[r2SCAN+rVV10] tetragonal Hf₃Zr₃Rh₄Cu₂ (I4/mmm): average volume per atom = 17.1 Å^3/atom
[MS0] rhombohedral YGaO₃ (R3̄c): average volume per atom = 11.0 Å^3/atom